According to r2SCAN+rVV10 on rev-vdW-DF2 geometries, an ordered monolayer of the thiol C6H5F9S (R-SH → RS* + H*, R = 1H,1H,2H,2H-perfluorohexyl, H* on a surface anion) on bare wurtzite ZnO(10-10) (remark: this kind of calculation missed its lab check) has a SAM packing density with the lowest energy per adsorbate (1.99 vs 2.39 vs 2.98) of 1.99 molecules/nm².
According to PBEsol, V on Nb's site at the 1/2⟨111⟩ edge dislocation in Nb [Im-3m] (Burgers vector 1/2⟨111⟩, line along ⟨112⟩, glide plane (110), one defect per 8.0 Å of line) has a nearest-neighbor distance of V at the dislocation core of 2.44 Å, a Löwdin charge on V at the dislocation core of 0.33 e, a distance from the dislocation core center to the most stable site of 0.8 Å and a percentage excess in Voronoi volume at its preferred site in the pristine core of -3.1 %.
At the HSE06 level, Pt on Si's site next to Sn on Si's site in diamond cubic Si [Fd-3m] (charge -1, spin 1/2, about C1 symmetry, nucleus: Si with 4 Si at 2.36 to 2.37 Å, 3.83 Å from the atom with the most spin, mean of 2 alike) (remark: sensitive to the k-mesh) shows a N↑ − N↓ in the atom's Voronoi cell of 0.036 electrons, a spin-up minus spin-down s occupation in the atom's PAW sphere of 0.004 electrons, a net p-electron spin within the atom's projector augmented-wave sphere of 0.009 electrons and a Nd↑ − Nd↓ in the atom's PAW sphere of 0.003 electrons.
At the r2SCAN level, interstitial H in amorphous InGaZnO4 of low density (5.24 g/cm³) (remark: a learned potential made the glass; not checked against measurements; the RPA puts such levels lower in energy; some of its traps are shallow in r2SCAN, and may ionise in a larger cell) shows a σ of ε(+1/-1) over sites of 0.19 eV and a site-to-site variation (standard deviation) of the +1/-1 level, after any energetically favourable hop at each charge of 0.18 eV.
At the r2SCAN level, an O atom (bonded to 1 Ga and 3 Zn; 3.06 Å from the defect) at interstitial H (charge -1; as a hydroxyl; nearest metals Zn at 2.3 Å, Zn at 2.3 Å, Zn at 2.6 Å, Zn at 2.7 Å and In at 2.8 Å) in amorphous InGaZnO_x (In/Ga/Zn molar ratio 1/3/6) (remark: not checked against measurements; a learned potential made the glass; metals trap two of the electrons, and in HSE06 such forms are almost never as stable as charge +1; without the cell's charged background, about 0.2 eV higher per unit of positive charge; with the core hole its sign may differ) shows an O 1s binding energy shift in the initial-state approximation, relative to the O mean in the pristine film of 0.48 eV and an initial-state ΔBE(O 1s) vs. the same atom without the defect of 0.02 eV.
According to r2SCAN+rVV10, gadolinium-doped GaN, hexagonal BN-like polymorph with planarity enforced, 33.3% cation-site doping (wz (0001) in-plane lattice, ε∥ = +1%, 1 SQS, Ga32Gd16N48) has a Bader charge of Ga (average) of 1.61 e, a Bader charge of Gd (average) of 1.88 e and a Bader charge of N (average) of -1.70 e.
At the r2SCAN+rVV10 level, the reaction Hf-N + H2 → Hf-H + H-N of one molecule with one Hf-N bond in Hf2Si2O5N2 (amorphous) (one 2.05 Å bond picked for low TS energy, with 4 O and 1 N on the attacked Hf and 1 Si and 2 Hf on the leaving N, whose other bonds make 99° and 122° with the reacting bond) (remark: not checked against measurements; a learned potential made the glass; the search is unsure in glasses with a metal) shows a relative energy ΔE of the reactant complex (free gas + empty glass = 0) of 0.43 eV.
According to LDA, wurtzite AlN with Mg on 16.7% of the cation sites and Zr on 16.7% of the cation sites ((0001) film at -3% biaxial strain, one quasi-random Al32Mg8Zr8N48 cell, uniform polarization reversal through the layered hexagonal structure) (remark: not checked against measurements) has a switching barrier Eb of 442.8 meV per formula unit, an energy difference between the reversed and initial states at fixed dopant positions of -5.2 meV per formula unit and a ½ΔP on switching, c-axis component of 133.7 μC/cm2.
At the r2SCAN level, a SnS-type single-layer PbGeSSe (top sublayer Ge + S, bottom sublayer Pb + Se) (polar shift rotated to zigzag, polar-phase lattice parameters) (remark: not checked against measurements) shows a ΔE vs. the polar structure of 402.62 meV per 4-atom cell.
According to RPBE//rev-vdW-DF2, the reaction Cu(hfac)(cod)* → Cu(cyclo[CH2CH2CHCHCH2CHCHCH])(hfac)* + H* on Al-terminated θ-CuAl2(001) precovered with 13.7 H per nm² (1.83 nm² cell, cod: 1,5-cyclooctadiene, hfac: hexafluoroacetylacetonate) (remark: the surface itself rearranges; the layer rearranges into a higher form than its reference, and a lower one may exist; may include a further rebuilding of the surface; it binds differently on the clean surface) has a TS energy shift, covered minus clean surface, gas-referenced of 1.28 eV.
At the r2SCAN on HSE06 geometries level, Si on Ge's site next to Y on Ge's site in alpha-quartz GeO2 [P3121] (charge 0, spin 1/2, about C1 symmetry, nucleus: O with 1 Ge at 1.80 Å and 1 Y at 2.48 Å, with the most spin) (remark: a lower, rearranged state exists) shows an e²qQ/h for ¹⁷O of -12.9 MHz and a N↑ − N↓ in the atom's Voronoi cell of 0.858 electrons.
According to harmonic transition-state theory on RPBE//rev-vdW-DF2, the reaction Ru(acac)2(CO)2* → Ru(CH3C(O)CC(CH3)O)(acac)(CO)2* + H* on Al-terminated RuAl(100) precovered with 4.3 C2H5 per nm² (1.61 nm² cell, acac: acetylacetonate) (remark: may be too fast, as any rise to the separated fragments isn't counted; the reactant is unbound in this method, so this means little) has a log10 of the rate constant of the forward reaction in s⁻¹ at 200 °C of 8.8, a log10 of the rate constant of the forward reaction in s⁻¹ at 300 °C of 9.6 and a log10 of the rate constant of the forward reaction in s⁻¹ at 400 °C of 10.1.
According to DD-RSH-CAM, Co(i) in 2H-molybdenum(IV) selenide has a shortest Co–Se separation, defect charge +2 of 2.33 Å, a shortest Co–Se separation, defect charge +1 of 2.30 Å, a shortest Co–Se separation, defect charge 0 of 2.30 Å and a shortest Co–Se separation, defect charge -1 of 2.36 Å.
At the r2SCAN level, tantalum interstitial migration in c-boron monoarsenide (path: the lowest for long-range travel, charge 0) (remark: a rival form or path lies close; not checked against measurements) shows a lowest principal value of the elastic dipole difference, saddle point minus orientation-averaged ground state (positive = expansive) of -8.6 eV, an intermediate principal value of the saddle-point elastic dipole tensor relative to the orientation-averaged ground state (positive = expansive) of -2.1 eV and a max. principal value of the migration dipole tensor, transition state minus orientational average of the ground state (> 0 for expansion) of 31.6 eV.
At the HSE06 level, interstitial hydrogen near the interface between amorphous Al2O3 and bixbyite In2O3(001) (2.6 Å into the bixbyite In2O3 from interface 2, bonded to 1 O at charge +1, bonded to 1 Al + 1 In at charge -1) (remark: one site in one model) shows a net spin magnetic moment in charge state +1 of 0.00 Bohr magnetons, a nearest-neighbor distance of the H atom, to O, charge state +1 of 0.984 Å and an IAO charge of the H atom, charge state +1 of 0.37 e.
At the DD-r2SCAN level, Rh(i) in baddeleyite-type hafnium dioxide (most stable geometry for each charge state) (remark: not checked against measurements) shows a lowest principal value of the elastic dipole tensor for q = +1, EF = E_VBM (positive = expansive) of 5.4 eV, a P2 (principal elastic dipole components ordered P1 ≤ P2 ≤ P3, positive = expansive), q = +1, EF = E_VBM of 12.5 eV and a maximum eigenvalue of the elastic dipole tensor Pij for q = +1 and EF = E_VBM (positive = expansive) of 18.5 eV.
At the LAK on r2SCAN geometries level, an O atom (bonded to 2 Ga and 1 Zn; 3.02 Å from the defect) at an O vacancy holding two H (charge +2; as one H on metal and a hydroxyl; the missing O was bonded to 2 Ga and 1 Zn; nearest metals Ga at 1.8 Å, Zn at 2.2 Å, Ga at 2.9 Å, Zn at 3.1 Å and Ga at 3.2 Å) in a-Ga-Zn-O (cation ratio Ga:Zn = 1:1) (remark: such values missed their lab check; a learned potential made the glass) shows a ¹⁷O quadrupole coupling constant (C_Q) of 5.61 MHz.
According to harmonic transition-state theory on rev-vdW-DF2, the reaction Rh(EtCp)(cod)* → Rh(cyclo[CH2CH2CHCHCH2CHCHCH])(EtCp)* + H* on Rh(211) precovered with 11.2 H per nm² (1.78 nm² cell, cod: 1,5-cyclooctadiene) (remark: this method missed its lab check on clean surfaces' barriers; an adsorbate's ring lies on the surface, and has nearly left its metal; the barrier may be too high, as the path starts above the reactants' lowest state; may be too fast, as any rise to the separated fragments isn't counted) has a log10 of the rate constant of the forward reaction in s⁻¹ at 200 °C of 4.2, a log10 of the rate constant of the forward reaction in s⁻¹ at 300 °C of 5.7 and a log10 of the rate constant of the forward reaction in s⁻¹ at 400 °C of 6.8.
At the r2SCAN on HSE06 geometries level, Cr(Al) in w-aluminium nitride (charge -2, spin 5/2, about C3v symmetry, nucleus: Al with 4 N at 1.82 to 1.92 Å, 3.0 Å from the atom with the most spin, mean of 3 alike) shows a ²⁷Al CQ of -6.32 MHz and a N↑ − N↓ in the atom's Voronoi cell of 0.026 electrons.
According to r2SCAN, a single Sc impurity atom in amorphous BN with sp² bonding (in the +2 charge state, mean over the most stable site of each cell) (remark: this method missed its lab check; the glass is a bond-switching model; charge or spin leaves the guest in some cells; the guest binds to a flaw of the glass in some cells) has a dNN of Sc of 2.15 Å.
According to harmonic transition-state theory on optB88-vdW//rev-vdW-DF2, CH2CHCH_ads → CHCHCH_ads + H_ads on silicon-terminated Mo5Si3(110) (remark: the same calculation in rev-vdW-DF2 missed its lab check on barriers) has a log10 of the rate constant of the forward reaction in s⁻¹ at 200 °C of 4.9, a log10 of the rate constant of the forward reaction in s⁻¹ at 300 °C of 6.4, a log10 of the rate constant of the forward reaction in s⁻¹ at 400 °C of 7.4 and a log10 of the reverse rate coefficient in s⁻¹ per surface site at 300 °C, for unit coverages of the reacting species of 4.5.
At the PBE0-D3(BJ)/SMD//B3LYP-D4 level, aqueous-phase Si–O bond scission in the SiO2 cluster model SiF3-OSiH3 by CH3COOH (plus 3 explicit H2O, etchant conc. 1 M, proceeding associatively) (remark: this method missed its lab check; the change with temperature is unreliable) shows a log10(k_Eyring/s⁻¹) per bond at 80 °C with 1 mol/L etchant of 2.7.
At the HSE06 on r2SCAN geometries level, an O atom (bonded to 2 In and 1 Zn; 2.83 Å from the defect) at interstitial H (charge -1; as a hydroxyl; nearest metals In at 2.6 Å, In at 2.8 Å, In at 2.8 Å, In at 2.8 Å and In at 3.2 Å) in a-In-Zn-O (cation ratio In:Zn = 2:1) (remark: such values missed their lab check; a learned potential made the glass; it may ionize in a larger cell; metals trap two of the electrons, and in HSE06 such forms are almost never as stable as charge +1; includes a lasting rearrangement of the glass) shows a ¹⁷O quadrupole coupling constant (C_Q) of 5.12 MHz.
At the optB86b-vdW on r2SCAN geometries level, molybdenum vacancy (V(Mo)) diffusion in Mo3Al [Pm-3n] (self-diffusion) (remark: not checked against measurements; an upper bound; activation energies built on it missed their lab check) shows an Em (3D) of 3.35 eV.
At the transition-state theory on RPBE with r2SCAN+rVV10's prefactor level, a stepped Pt(100) surface with a single Hf adatom at a close-packed step (remark: the same calculation in r2SCAN+rVV10 missed its lab check on barriers; the adatom is metastable, as it's lower once it enters or rearranges the surface) shows a hop frequency per pathway on the terrace at 25 °C of 1.1e-13 s⁻¹, a hop frequency per pathway on the terrace at 100 °C of 1.3e-08 s⁻¹, a hop frequency per pathway on the terrace at 250 °C of 0.0086 s⁻¹ and a hop frequency per pathway on the terrace at 400 °C of 14 s⁻¹.
According to harmonic transition-state theory on rev-vdW-DF2, the reaction Ru(acac)3* + O* → Ru(acac)2* + CH3C(O)2CHC(CH3)O* on Ru(10-15) precovered with 5.9 O per nm² (1.69 nm² cell, acac: acetylacetonate) (remark: this method missed its lab check on clean surfaces' barriers; the layer rearranges into a higher form than its reference, and a lower one may exist; the search may have missed a lower arrangement of the layer; the barrier may be too low, as DFT didn't follow the whole path; DFT didn't follow the whole path; may be too fast, as any rise to the separated fragments isn't counted) has a log10 of the forward rate constant in s⁻¹ at 200 °C, per site at unit coverages of -6.9, a log10 of the forward rate constant in s⁻¹ at 300 °C, per site at unit coverages of -3.6 and a log10 of the forward rate constant in s⁻¹ at 400 °C, per site at unit coverages of -1.3.
According to r2SCAN+rVV10, In_2 supported on β-Si3N4 (10-10) with 4.5 NH2 per nm² and 4.5 NH per nm² (unreacted on the surface) (remark: this method missed its lab check; may include a change of the surface itself) has an energy difference between heaped or upright and flat-lying structures (former minus latter) of 0.29 eV.
According to HSE06, an As DB (AsGaIn back-bonded) near Al2O3/In0.5Ga0.5As(001) with As termination (1.4 Å into the In0.5Ga0.5As from interface 2, the lower As-terminated (001) face of In0.5Ga0.5As against Al2O3, total charge 0, reaction: As-H → H in one of that atom's back bonds) (remark: one path at one site in one model; the bonds that change differ from those named; the reactants have a lower arrangement; not checked against measurements) has an energy of the initial state relative to the neutral passivated site alone of 0.33 eV.
According to r2SCAN ΔSCF on r2SCAN+rVV10 geometries, a Cl atom (bonded to Ta of the surface) of reacted InCl3 (split into Cl2In (on Ta) and Cl (on Ta)) on clean, distorted cubic TaN(100) surface (surface concentration Γ = 0.65 nm⁻²) (remark: its lab check passed, but had no case like this; the thin slab distorts; the surface is metastable, as it has a lower form; the slab is probably too thin, so it may be 0.4 eV off; other products may be lower) has an EB(Cl 2p3/2) (EF = 0, calibrated to one experimental line) of 198.39 eV.
At the LAK on r2SCAN geometries level, an In atom (bonded to 5 O; to 6 O without the defect; 2.81 Å from the defect) at an O vacancy (charge 0; the missing O was bonded to 4 In; nearest metals In at 2.0 Å, In at 2.1 Å, In at 2.3 Å, In at 2.8 Å and In at 3.4 Å) in a-In2O3 (remark: such values missed their lab check, which had only other elements; a learned potential made the glass; the structure isn't a minimum in HSE06; it may ionize in a larger cell; the sign means little, as η is near 1) shows an indium-115 quadrupolar coupling C_Q of 52 MHz.
According to PBEsol on HSE06 geometries, a Hf(La)-N(O) pair in hexagonal lanthanum(III) oxide [P-3m1] (defect charge +1, S = 1/2, O position (6 × La, d_avg = 2.73 Å), ~C1 point symmetry) (remark: this charge is never the stable one) has a spin population summed over all Hf atoms of -0.01 electrons, a spin population summed over all La atoms of 0.06 electrons, a spin population summed over all N atoms of 0.77 electrons and a spin population summed over all O atoms of 0.18 electrons.
At the HSE06-D3(BJ) on r2SCAN+rVV10 geometries level, one Ar atom on free-standing monolayer 1H-MoS2 with a vacancy of one Mo and three of its S neighbours (cut from the upper face) (in its physisorption well on the way out below) (remark: the defect has reconstructed, with an atom moved to another site) shows a theoretical Γ-point energy gap Eg in a supercell with 77 sheet atoms of 1.44 eV.